{"formula": "RuCrV4", "sg": "Cmmm, orthorhombic", "xc": "r²SCAN", "bulk modulus [GPa]": 239}
{"formula": "Ca2PdAl3", "sg": "Cm", "xc": "r²SCAN", "bulk modulus [GPa]": 59}
{"formula": "MgZnTe2", "sg": "P-4m2", "xc": "r²SCAN", "bulk modulus [GPa]": 43}
{"formula": "Zn2Ag2Ca3P4", "sg": "P-3m1, trigonal", "xc": "r²SCAN+rVV10", "bulk modulus [GPa]": 72}